Computed values

Within a collision-limit estimate on CCSD(T)//PBE0-D3(BJ), the gas-phase reaction BH3(thf) → BH3 + THF (thf: tetrahydrofuran) (remark: not checked against measurements) is found to have a log₁₀ of the upper-bound high-pressure-limit rate coefficient in s⁻¹ at 200 °C of 8.3, a log₁₀ of the upper-bound high-pressure-limit rate coefficient in s⁻¹ at 300 °C of 9.9 and a log₁₀ of the upper-bound high-pressure-limit rate coefficient in s⁻¹ at 400 °C of 11.0.

Within a collision-limit estimate on r2SCAN-D4//PBE0-D3(BJ), the gas-phase reaction WOF4(NH2Me) → WOF4 + MeNH2 (remark: not checked against measurements) is found to have a log₁₀ of the upper-bound high-pressure-limit rate coefficient in s⁻¹ at 200 °C of 5.5, a log₁₀ of the upper-bound high-pressure-limit rate coefficient in s⁻¹ at 300 °C of 7.7 and a log₁₀ of the upper-bound high-pressure-limit rate coefficient in s⁻¹ at 400 °C of 9.1.

Within a collision-limit estimate on CCSD(T)//PBE0-D3(BJ), the gas-phase reaction IrCp(CO)(NMe3) → IrCp(CO) + NMe3 (remark: not checked against measurements; a ground state's spin is unsure) is found to have a log₁₀ of the upper-bound high-pressure-limit rate coefficient in s⁻¹ at 200 °C of -0.3, a log₁₀ of the upper-bound high-pressure-limit rate coefficient in s⁻¹ at 300 °C of 3.2 and a log₁₀ of the upper-bound high-pressure-limit rate coefficient in s⁻¹ at 400 °C of 5.6.

Within a collision-limit estimate on ωB97M(2)//PBE0-D3(BJ), the gas-phase reaction Ru(acac)2 → Ru(acac) + acac (acac: acetylacetonato) (remark: not checked against measurements; a ground state's spin is unsure) is found to have a log₁₀ of the upper-bound high-pressure-limit rate coefficient in s⁻¹ at 200 °C of -28.2, a log₁₀ of the upper-bound high-pressure-limit rate coefficient in s⁻¹ at 300 °C of -19.6 and a log₁₀ of the upper-bound high-pressure-limit rate coefficient in s⁻¹ at 400 °C of -13.5.

the gas-phase reaction BCpMe2 → BMe2 + Cp was studied in a collision-limit estimate on ωB97M(2)//PBE0-D3(BJ) (remark: not checked against measurements), where its log₁₀ of the upper-bound high-pressure-limit rate coefficient in s⁻¹ at 200 °C equals -20.5, its log₁₀ of the upper-bound high-pressure-limit rate coefficient in s⁻¹ at 300 °C equals -13.5 and its log₁₀ of the upper-bound high-pressure-limit rate coefficient in s⁻¹ at 400 °C equals -8.5.

the gas-phase reaction AlCl2 → AlCl + Cl was studied in a collision-limit estimate on r2SCAN-D4//PBE0-D3(BJ) (remark: not checked against measurements), where its log₁₀ of the upper-bound high-pressure-limit rate coefficient in s⁻¹ at 200 °C equals -20.7, its log₁₀ of the upper-bound high-pressure-limit rate coefficient in s⁻¹ at 300 °C equals -14.4 and its log₁₀ of the upper-bound high-pressure-limit rate coefficient in s⁻¹ at 400 °C equals -10.0.

Within a collision-limit estimate on ωB97M-V//PBE0-D3(BJ), the gas-phase reaction Ga(C5Me5) → Ga + C5Me5 (remark: not checked against measurements) is found to have a log₁₀ of the upper-bound high-pressure-limit rate coefficient in s⁻¹ at 200 °C of -17.4, a log₁₀ of the upper-bound high-pressure-limit rate coefficient in s⁻¹ at 300 °C of -11.3 and a log₁₀ of the upper-bound high-pressure-limit rate coefficient in s⁻¹ at 400 °C of -6.9.

Within a collision-limit estimate on ωB97M-V//PBE0-D3(BJ), the gas-phase reaction SbH2I → SbH2 + I (remark: not checked against measurements) is found to have a log₁₀ of the upper-bound high-pressure-limit rate coefficient in s⁻¹ at 200 °C of -5.7, a log₁₀ of the upper-bound high-pressure-limit rate coefficient in s⁻¹ at 300 °C of -2.0 and a log₁₀ of the upper-bound high-pressure-limit rate coefficient in s⁻¹ at 400 °C of 0.6.

the gas-phase reaction SeCl(SH) → SeCl + SH was studied in a collision-limit estimate on ωB97M-V//PBE0-D3(BJ) (remark: not checked against measurements), where its log₁₀ of the upper-bound high-pressure-limit rate coefficient in s⁻¹ at 200 °C equals -9.1, its log₁₀ of the upper-bound high-pressure-limit rate coefficient in s⁻¹ at 300 °C equals -4.6 and its log₁₀ of the upper-bound high-pressure-limit rate coefficient in s⁻¹ at 400 °C equals -1.5.

Within a collision-limit estimate on ωB97M-V//PBE0-D3(BJ), the gas-phase reaction GaEt → Ga + Et (remark: not checked against measurements) is found to have a log₁₀ of the upper-bound high-pressure-limit rate coefficient in s⁻¹ at 200 °C of -9.3, a log₁₀ of the upper-bound high-pressure-limit rate coefficient in s⁻¹ at 300 °C of -4.8 and a log₁₀ of the upper-bound high-pressure-limit rate coefficient in s⁻¹ at 400 °C of -1.6.

the gas-phase reaction [BiF3]2 → 2 BiF3 was studied in a collision-limit estimate on ωB97M-V//PBE0-D3(BJ) (remark: not checked against measurements), where its log₁₀ of the upper-bound high-pressure-limit rate coefficient in s⁻¹ at 200 °C equals 8.6, its log₁₀ of the upper-bound high-pressure-limit rate coefficient in s⁻¹ at 300 °C equals 10.2 and its log₁₀ of the upper-bound high-pressure-limit rate coefficient in s⁻¹ at 400 °C equals 11.3.

the gas-phase reaction Ti(vinyl)Cl3 → TiCl3 + vinyl was studied in a collision-limit estimate on PBE0-D3(BJ) (remark: not checked against measurements), where its log₁₀ of the upper-bound high-pressure-limit rate coefficient in s⁻¹ at 200 °C equals -7.9, its log₁₀ of the upper-bound high-pressure-limit rate coefficient in s⁻¹ at 300 °C equals -3.3 and its log₁₀ of the upper-bound high-pressure-limit rate coefficient in s⁻¹ at 400 °C equals -0.1.

the gas-phase reaction HfCl3(acac) → HfCl3 + acac (acac: acetylacetonato) was studied in a collision-limit estimate on ωB97M(2)//PBE0-D3(BJ) (remark: not checked against measurements), where its log₁₀ of the upper-bound high-pressure-limit rate coefficient in s⁻¹ at 200 °C equals -38.8, its log₁₀ of the upper-bound high-pressure-limit rate coefficient in s⁻¹ at 300 °C equals -28.5 and its log₁₀ of the upper-bound high-pressure-limit rate coefficient in s⁻¹ at 400 °C equals -21.3.

the gas-phase reaction B(SiMe3)3 → B(SiMe3)2 + SiMe3 was studied in a collision-limit estimate on ωB97M(2)//PBE0-D3(BJ) (remark: not checked against measurements), where its log₁₀ of the upper-bound high-pressure-limit rate coefficient in s⁻¹ at 200 °C equals -17.7, its log₁₀ of the upper-bound high-pressure-limit rate coefficient in s⁻¹ at 300 °C equals -10.9 and its log₁₀ of the upper-bound high-pressure-limit rate coefficient in s⁻¹ at 400 °C equals -6.2.

the gas-phase reaction Zn(dmamp)2 → Zn(dmamp) + dmamp (dmamp: 1-dimethylamino-2-methyl-2-propoxo) was studied in a collision-limit estimate on ωB97M-V//PBE0-D3(BJ) (remark: not checked against measurements), where its log₁₀ of the upper-bound high-pressure-limit rate coefficient in s⁻¹ at 200 °C equals -24.5, its log₁₀ of the upper-bound high-pressure-limit rate coefficient in s⁻¹ at 300 °C equals -16.3 and its log₁₀ of the upper-bound high-pressure-limit rate coefficient in s⁻¹ at 400 °C equals -10.6.

the gas-phase reaction [BeF2]2 → 2 BeF2 was studied in a collision-limit estimate on CCSD(T)//PBE0-D3(BJ) (remark: not checked against measurements), where its log₁₀ of the upper-bound high-pressure-limit rate coefficient in s⁻¹ at 200 °C equals 0.5, its log₁₀ of the upper-bound high-pressure-limit rate coefficient in s⁻¹ at 300 °C equals 3.3 and its log₁₀ of the upper-bound high-pressure-limit rate coefficient in s⁻¹ at 400 °C equals 5.3.

the gas-phase reaction PCl2(OMe) → PCl2 + OMe was studied in a collision-limit estimate on r2SCAN-D4//PBE0-D3(BJ) (remark: not checked against measurements), where its log₁₀ of the upper-bound high-pressure-limit rate coefficient in s⁻¹ at 200 °C equals -18.1, its log₁₀ of the upper-bound high-pressure-limit rate coefficient in s⁻¹ at 300 °C equals -11.6 and its log₁₀ of the upper-bound high-pressure-limit rate coefficient in s⁻¹ at 400 °C equals -7.1.

Within a collision-limit estimate on CCSD(T)//PBE0-D3(BJ), the gas-phase reaction WO2F2 → WOF2 + O (remark: not checked against measurements) is found to have a log₁₀ of the upper-bound high-pressure-limit rate coefficient in s⁻¹ at 200 °C of -57.1, a log₁₀ of the upper-bound high-pressure-limit rate coefficient in s⁻¹ at 300 °C of -44.1 and a log₁₀ of the upper-bound high-pressure-limit rate coefficient in s⁻¹ at 400 °C of -34.9.

Within a collision-limit estimate on PBE0-D3(BJ), the gas-phase reaction BH3(NHMe2) → BH3 + HNMe2 (remark: not checked against measurements) is found to have a log₁₀ of the upper-bound high-pressure-limit rate coefficient in s⁻¹ at 200 °C of 0.4, a log₁₀ of the upper-bound high-pressure-limit rate coefficient in s⁻¹ at 300 °C of 3.4 and a log₁₀ of the upper-bound high-pressure-limit rate coefficient in s⁻¹ at 400 °C of 5.6.

Within a collision-limit estimate on ωB97M(2)//PBE0-D3(BJ), the gas-phase reaction MoF5(NEt2) → MoF5 + NEt2 (remark: not checked against measurements) is found to have a log₁₀ of the upper-bound high-pressure-limit rate coefficient in s⁻¹ at 200 °C of -3.8, a log₁₀ of the upper-bound high-pressure-limit rate coefficient in s⁻¹ at 300 °C of 0.4 and a log₁₀ of the upper-bound high-pressure-limit rate coefficient in s⁻¹ at 400 °C of 3.3.

the gas-phase reaction Sb(NEt2)3 → Sb(NEt2)2 + NEt2 was studied in a collision-limit estimate on ωB97M-V//PBE0-D3(BJ) (remark: not checked against measurements), where its log₁₀ of the upper-bound high-pressure-limit rate coefficient in s⁻¹ at 200 °C equals -3.9, its log₁₀ of the upper-bound high-pressure-limit rate coefficient in s⁻¹ at 300 °C equals 0.4 and its log₁₀ of the upper-bound high-pressure-limit rate coefficient in s⁻¹ at 400 °C equals 3.5.

the gas-phase reaction Zn(NMe2)(OH) → Zn(NMe2) + OH was studied in a collision-limit estimate on r2SCAN-D4//PBE0-D3(BJ) (remark: not checked against measurements), where its log₁₀ of the upper-bound high-pressure-limit rate coefficient in s⁻¹ at 200 °C equals -26.6, its log₁₀ of the upper-bound high-pressure-limit rate coefficient in s⁻¹ at 300 °C equals -18.9 and its log₁₀ of the upper-bound high-pressure-limit rate coefficient in s⁻¹ at 400 °C equals -13.4.

Within a collision-limit estimate on ωB97M-V//PBE0-D3(BJ), the gas-phase reaction [InMe2(OMe)]2 → 2 InMe2(OMe) (remark: not checked against measurements) is found to have a log₁₀ of the upper-bound high-pressure-limit rate coefficient in s⁻¹ at 200 °C of -3.1, a log₁₀ of the upper-bound high-pressure-limit rate coefficient in s⁻¹ at 300 °C of 0.9 and a log₁₀ of the upper-bound high-pressure-limit rate coefficient in s⁻¹ at 400 °C of 3.7.

the gas-phase reaction SeCl(OtBu) → SeCl + OtBu was studied in a collision-limit estimate on ωB97M-V//PBE0-D3(BJ) (remark: not checked against measurements), where its log₁₀ of the upper-bound high-pressure-limit rate coefficient in s⁻¹ at 200 °C equals -7.0, its log₁₀ of the upper-bound high-pressure-limit rate coefficient in s⁻¹ at 300 °C equals -2.6 and its log₁₀ of the upper-bound high-pressure-limit rate coefficient in s⁻¹ at 400 °C equals 0.6.